Compound  Symmetry  System  Method  Remark  Result
Ru(0001)-(2×2) with 0.25 ML of O in hcp sites  -  surface Ru atom (bonded to O and 9 Ru, and to Cl of the adsorbate; 1.1 Å below the adsorbate-free surface's top heavy atom; one of 4 alike) beside reacted SiCl4 (split into Cl2Si (on O and Ru) and 2 × Cl (on Ru)), coverage 0.99 per nm²  r2SCAN on r2SCAN+rVV10 geometries  other products may be lower  ground-state QTAIM charge of Ru 0.34 e; atoms-in-molecules (AIM) charge on Ru with the core vacancy present and its charge counted 0.02 e; difference between the highest and lowest initial-state Ru 3d5/2 shifts of like atoms 0.11 eV
gaseous MoOCl(OMe)⁻  -  doublet, anion of: chloro(methoxo)oxomolybdenum  ωB97M-V//ωB97X-D3(BJ)  -  electronic spin-state splitting E_quartet − E_doublet 0.33 eV
gas-phase reaction Zr(N(CH3)2)4 + Si(NH2)4 → Zr(NHSi(NH2)3)(N(CH3)2)3 + HN(CH3)2  -  second reactant: a molecular model of an amino group; surface modeled: silicon nitride  ωB97X-D3(BJ)  the new group bends back onto the metal, which a surface may not allow  entropy of reaction at 298 K and 1 bar 2.0 J/(mol K); vibrational zero-point term in ΔrH 3.5 kJ/mol
bare Cu(111) slab  -  reaction [C4H9S]* + Zr(NMe2)4 → NMe2* + [C4H9S]Zr(NMe2)3* (Zr(NMe2)4 = tetrakis(dimethylamido)zirconium) at a full inhibitor layer of butanethiol (bound by BuSH → C4H9S* + ½ H2; 6.1 per nm²), 1.48 nm² cell, gas at 10 Pa  transition-state theory on r2SCAN+rVV10  not checked against measurements; a higher saddle may lie on the way; a product has no bond to the surface, and might desorb; a surface atom is drawn up, over an unknown barrier; an inhibitor lifts off the surface, over an unknown barrier; from a constrained structure, not a true saddle; the product can fall back, so it assumes a further step that takes 1 s; with estimated vibrations  log10 of net reaction events per site per second at 150 °C, disregarding competing reactions -46.7; log10 of net reaction events per site per second at 250 °C, disregarding competing reactions -41.1; log10 of net reaction events per site per second at 350 °C, disregarding competing reactions -37.3
InGaZnO₄ (amorphous)  -  O atom (bonded to 2 Ga and 1 Zn; 3.70 Å from the defect) at interstitial H (charge +1; as a hydroxyl; nearest metals Ga at 2.4 Å, Ga at 2.5 Å, Zn at 2.7 Å, Ga at 3.0 Å and Ga at 3.1 Å)  DFT (r2SCAN)  such values missed their lab check; a learned potential made the glass  ¹⁷O C_Q 5.48 MHz; η (EFG) 0.45
OH-terminated amorphous HfO₂ (6.7 OH nm⁻²)  -  tetrakis(tert-butoxo)hafnium adsorbed on a full inhibitor layer of (dimethylamino)trimethylsilane (bound by SiMe3(NMe2) + H* → SiC3H9* + C2H7N; 2.5 per nm²), less one molecule per cell,, 1.19 nm² cell  HSE06-D3(BJ)//r2SCAN+rVV10  not checked against measurements; crowded by its periodic images; one patch of a glass that a learned potential made  non-dissociative adsorption energy (negative if bound) -1.46 eV
third transition state in the aqueous oxidation of the Si-Ge bond of SiH2(OH)-Ge(GeH3)3 (a cluster model of SiGe) by H2O2  -  3 further explicit waters, etchant at 1 mol/L, multistep oxidation; at this point: Ge-O forms, Si-Ge breaks, O-O breaks and H transfer  ωB97M-V/SMD//B3LYP-D4  -  Wiberg index of the scissile Si–Ge bond to the leaving group 0.67; IAO partial charge of the central Si 1.03 e; intrinsic atomic orbital (IAO) charge of the departing germanium -0.17 e
Si  -  pair made of a lattice vacancy and Li in an interstitial position, net spin 2 μB at charge +1 and 3 μB at charge 0  DFT (r2SCAN)  the spin is unsure; such values missed their lab check  effective phonon frequency ħΩ for charge state +1 in the +1/0 configuration coordinate diagram 14 meV; ΔE_rel at q = 0, initial geometry q = +1 0.14 eV; S (q = 0, from the q = +1 geometry) 8.6; effective phonon frequency ħΩ for charge state 0 in the +1/0 configuration coordinate diagram 17 meV; emission linewidth at 0 K for electron capture by the +1 charge state 0.09 eV
atomic Zn adsorbed on Ni(111)  -  -  detailed balance with unit sticking on optB88-vdW//rev-vdW-DF2  the same calculation in rev-vdW-DF2 missed its lab check on binding energies  log10 of the thermal desorption rate constant k_des in s⁻¹ at 200 °C -1.6; log10 of the thermal desorption rate constant k_des in s⁻¹ at 300 °C 1.0; log10 of the thermal desorption rate constant k_des in s⁻¹ at 400 °C 2.9
bare W(110) slab  -  dicarbonyl(methylcyclopentadienyl)(nitrosyl)molybdenum adsorbed on a full inhibitor layer of aniline (bound by aniline → C6H6N* + ½ H2; 2.0 per nm²), 1.48 nm² cell  transition-state theory on rev-vdW-DF2//r2SCAN+rVV10  not checked against measurements; with estimated vibrations  Arrhenius parameter Ea of molecular desorption at 250 °C 3.49 eV; log10 k_des (k_des in s⁻¹) for desorption of the intact molecule at 150 °C -19.5; log10 k_des (k_des in s⁻¹) for desorption of the intact molecule at 250 °C -11.5; log10 k_des (k_des in s⁻¹) for desorption of the intact molecule at 350 °C -6.2
an isolated pair of neutral K and I atoms  -  lowest electronic state found, positive if the I end is positive  scalar-relativistic r2SCAN  -  μ(R = 2 Å) -6.15 D; μ(R = 2.2 Å) -7.17 D; μ(R = 2.4 Å) -8.03 D; μ(R = 2.6 Å) -8.89 D
single Cu adatom at an A step (with a square microfacet) of Pt(111)  -  -  transition-state theory on r2SCAN+rVV10 with PBEsol's prefactor  this method missed its lab check on barriers; the slab's magnetism may be an artefact  hopping rate per path for step descent at 25 °C 5.6e+06 s⁻¹; hopping rate per path for step descent at 100 °C 7.7e+07 s⁻¹; hopping rate per path for step descent at 250 °C 1.5e+09 s⁻¹; hopping rate per path for step descent at 400 °C 7.8e+09 s⁻¹
gallium phosphide GaP  -  Cl replacing P, charge +2, no free-carrier scattering, 1e20 defects/cm³  PBEsol (partly with r2SCAN force constants) + T-matrix and Boltzmann transport  the same calculation in r2SCAN missed its lab check on dopants that give free carriers  mean inverse phonon lifetime at 0.5 THz from the defect mass difference alone 4.5e-05 ns⁻¹; mean inverse phonon lifetime at 1 THz from the defect mass difference alone 0.00080 ns⁻¹; mean inverse phonon lifetime at 1.5 THz from the defect mass difference alone 0.0050 ns⁻¹; mean inverse phonon lifetime at 2 THz from the defect mass difference alone 0.025 ns⁻¹; mean inverse phonon lifetime at 3 THz from the defect mass difference alone 0.19 ns⁻¹
amorphous oxide of In and Ga in the atomic ratio 2:1  -  In atom (neighbours O at 2.17, 2.23, 2.23, 2.25 and 2.29 Å; H at 1.86 Å; nearest metal In at 3.19 Å; 1.86 Å from the defect) at an O vacancy holding two H (charge 0; as two H on metals; the missing O was bonded to 4 In; nearest metals In at 2.1 Å, In at 2.2 Å, In at 2.6 Å, In at 2.6 Å and In at 3.5 Å)  r2SCAN ΔSCF  not checked against measurements; a learned potential made the glass  In 3d chemical shift in binding energy, referenced to the average of all In sites in the defect-free film 0.17 eV
gas-phase dissociative ionization e⁻ + EtNH2 → NHEt⁺ (rearranged) + H + 2 e⁻  -  parent molecule: ethylamine  CCSD(T)//ωB97X-D3(BJ)  -  thermodynamic threshold energy at 0 K 9.57 eV
gaseous AlMe2(CH2Ph)  -  name: (benzyl)dimethylaluminium  binary-encounter-Bethe (BEB) theory on Hartree-Fock orbitals with an ωB97M-V threshold  not checked against measurements  total ionisation cross section σ_ion for 70 eV electrons 24.1 Å²; total ionisation cross section σ_ion for 100 eV electrons 23.2 Å²; total ionisation cross section σ_ion for 200 eV electrons 18.1 Å²; total ionisation cross section σ_ion for 500 eV electrons 10.5 Å²; total ionisation cross section σ_ion for 1000 eV electrons 6.33 Å²
amorphous oxide with a metal composition of In:Ga:Zn = 1:3:2  -  In atom (bonded to 5 O; 3.19 Å from the defect) at interstitial H (charge -1; as a hydroxyl; nearest metals Ga at 2.4 Å, Zn at 2.7 Å, Ga at 2.9 Å, In at 3.1 Å and In at 3.2 Å)  DFT (r2SCAN)  not checked against measurements; a learned potential made the glass; metals trap two of the electrons, and in HSE06 such forms are almost never as stable as charge +1; includes a lasting rearrangement of the glass; without the cell's charged background, about 0.2 eV higher per unit of positive charge; with the core hole its sign may differ  initial-state ΔBE(In 1s) vs. the In mean in the defect-free film 0.53 eV; In 1s binding energy shift without final-state effects, relative to the same atom in the absence of the defect 0.10 eV
the reaction Ir(CH2CHCH2)(CO)3* → Ir(CH2CHCH)(CO)3* + H* on Al/Ir-terminated IrAl(110)  -  -  harmonic transition-state theory on rev-vdW-DF2  this method missed its lab check on barriers  log10 of the forward rate constant in s⁻¹ at 200 °C 5.8; log10 of the forward rate constant in s⁻¹ at 300 °C 7.1; log10 of the forward rate constant in s⁻¹ at 400 °C 8.1; log10 of the reverse rate coefficient in s⁻¹ per surface site at 300 °C, for unit coverages of the reacting species 5.8; log10 of the reaction probability per incident gas molecule at 300 °C 0.0
C  Fd-3m, #227  substitutional Ni atom, charge +1, 1 unpaired electron, no free-carrier scattering, 1e20 defects/cm³  HSE06 (partly with r2SCAN force constants) + T-matrix and Boltzmann transport  the same calculation in r2SCAN missed its lab check on dopants that give free carriers; leaves out scattering by the defect's spin or reorientation; rough, as its spin state depends on the k-points; rough, as a distortion around the defect is nearly unstable  κ_lat at 300 K with the defects modeled as pure mass disorder 731 W/m-K; lattice thermal conductivity at 300 K with defect scattering from force-constant changes only 377 W/m-K
amorphous oxide with a metal composition of In:Ga:Zn = 2:3:1  -  Ga atom (bonded to 5 O; 3.53 Å from the defect) at an O vacancy (charge 0; the missing O was bonded to 1 In and 2 Ga; nearest metals Ga at 1.4 Å, Ga at 1.7 Å, In at 2.3 Å, Ga at 3.5 Å and Zn at 3.6 Å)  LAK on r2SCAN geometries  such values missed their lab check; a learned potential made the glass  NQCC C_Q for Ga-71 15.3 MHz
amorphous oxide with a metal composition of In:Ga:Zn = 3:2:1  -  In atom (neighbours O at 2.10, 2.11, 2.13, 2.19, 2.25 and 2.29 Å; nearest metal Ga at 3.07 Å; 4.93 Å from the defect) at an O vacancy (charge +1; the missing O was bonded to 1 In, 1 Ga and 1 Zn; nearest metals Ga at 1.9 Å, Zn at 2.5 Å, In at 2.6 Å, In at 3.1 Å and Ga at 3.4 Å)  LAK on r2SCAN geometries  a learned potential made the glass; it may ionize in a larger cell; this form is never the stable one in HSE06  s-like net spin within the atom's PAW radius 0.002 electrons; l = 1 projected spin population in the atom's PAW augmentation sphere 0.001 electrons; atomic d spin population ρd within the PAW radius 0.000 electrons
In₂O₃ (amorphous)  -  O atom (bonded to 3 In at 2.02 to 2.22 Å), defect-free, quenched sample 1  DFT (r2SCAN)  such values missed their lab check; a learned potential made the glass; the sign means little, as η is near 1  ¹⁷O C_Q -4.67 MHz; η (EFG) 0.94
H scission step SiHOC(CH₃)(CHC(CH₃)(O))* → SiOC(CH₃)(CHC(CH₃)(O))* + H* on the (111) facet of Mo  -  -  optB88-vdW//rev-vdW-DF2  the same calculation in rev-vdW-DF2 missed its lab check; the barrier may be far too high, as the path may not begin at the reactant's lowest pose  forward barrier Ea,fwd, referenced to the adsorbed reactant 0.36 eV
non-polar orthorhombic (Pbcn) HfO2 with Ti on 18.8% of the cation sites  -  stress-free, one quasi-random Hf26Ti6O64 cell  HSE06 on r2SCAN+rVV10 geometries  not checked against measurements  ΔE vs. Pca2_1 -61.5 meV per formula unit
amorphous oxide of In and Zn in the atomic ratio 5:1  -  O atom (bonded to 4 In; to 3 In without the defect; 3.67 Å from the defect) at interstitial H (charge +1; as a hydroxyl; nearest metals Zn at 2.6 Å, In at 2.7 Å, Zn at 2.8 Å, In at 2.9 Å and In at 3.2 Å)  HSE06 on r2SCAN geometries  such values missed their lab check; a learned potential made the glass  ¹⁷O C_Q 4.15 MHz
β-Si₃N₄ (0001) facet functionalized with NH₂ at 6.0/nm² and NH at 6.0/nm²  -  F atom (bonded to Si; one of 2 alike) of intact adsorbed SiF2, coverage 0.67 per nm²  r2SCAN+rVV10  at best metastable, as a reacted form is lower  d_F-Si 1.64 angstrom; vertical position with respect to the top non-H surface atom prior to adsorption 2.5 angstrom
gaseous TaO(OMe)  -  name: methoxooxotantalum  PBE0-D3(BJ)//ωB97X-D3(BJ)  not checked against measurements  IE_v 7.31 eV; adiabatic IP 7.18 eV; vertical electron affinity 0.84 eV; adiabatic electron affinity (EA_a) 1.03 eV; anion VDE 1.35 eV
Co(cyclo[CCHCHCHCH]) adsorbed on Co/Si-terminated CoSi(100) precovered with 15.4 Si per nm²  -  1.17 nm² cell  rev-vdW-DF2  the surface itself rearranges  net charge of the adsorbed species by Bader analysis -0.92 e; ΔΦ_ads -0.56 eV; maximum harmonic vibrational wavenumber of the adsorbate 3147 cm⁻¹
amorphous SiO₂ surface with a coverage of 4.1 OH/nm²  -  etch step (*O)3Si(OH) + H2O(g) + H2O(g) → (*O)2Si(OH)2 + *OH + H2O(g) (H2O breaking the Si-O back bond, with a second H2O as the proton's relay), at the Si that starts bonded to O at 1.60, O at 1.63, O at 1.64 and O at 1.64 Å, whose 1.64 Å bond breaks, 1.45 nm² cell  HSE06-D3(BJ)//r2SCAN+rVV10  r2SCAN+rVV10 missed its lab check on barriers; a higher saddle may lie on the way; one patch of a glass that a learned potential made; one site of one small amorphous model; the surface is metastable, as it has a lower form  activation barrier relative to the adsorbed reactants 1.56 eV; transition-state energy relative to the separated reactants 0.21 eV; reverse activation barrier with respect to the adsorbed final state 1.07 eV
F at an interstitial site in amorphous Ga-Zn oxide (Ga:Zn = 2:1 at. ratio)  -  at a site where it rests at charge -1 as a fluoride ion, with F bonded to Zn at 2.04 Å, Zn at 2.09 Å, Zn at 2.27 Å, Zn at 2.39 Å, Fermi level at the conduction band minimum, against ½F2  HISS  a learned potential made the glass; not checked against measurements; one site in one model  defect formation energy E^f[X^q] for q = -1 -4.31 eV
neutral Co atom interacting with a neutral Te atom in vacuum  -  lowest electronic state found  scalar-relativistic r2SCAN  -  ΔE from the lowest to the next-lowest electronic configuration found at R = 1.5 Å 0.48 eV; ΔE from the lowest to the next-lowest electronic configuration found at R = 1.6 Å 0.76 eV; ΔE from the lowest to the next-lowest electronic configuration found at R = 2 Å 0.74 eV; ΔE from the lowest to the next-lowest electronic configuration found at R = 2.2 Å 0.46 eV
TiN(001)/m-HfO₂(010)/TiN(001) stack  -  O atom (bonded to 1 Hf at 1.93 Å, 1 Ti at 2.00 Å and 1 La at 2.18 Å; bonded to the added La; 1.9 Å into the monoclinic HfO2(010) from the electrode's outer plane) at La on Hf's site (2.8 Å into the monoclinic HfO2(010) from the electrode's outer plane) in a stack  PBEsol ΔSCF on r2SCAN geometries  atoms' shifts narrowly missed their lab check; one small model of the interface; the stack has a lower, rebuilt form  O 1s core-level shift relative to the same atom in the defect-free structure -0.65 eV; contribution of initial-state effects to the oxygen 1s XPS shift compared with the same atom without the defect -0.55 eV; final-state contribution to the O 1s core-level shift relative to the same atom without the defect -0.10 eV